DFT-PBEsol gives Sn4Hg2S3Te3 (Pm) an avg. NN distance at the Hg site (6 neighbors) of 3.233 Å.
hybrid DFT (HSE06) predicts that Hg3MgSe4 (C2/m) has an avg. NN distance at the Hg site (6 neighbors) of 3.000 Å.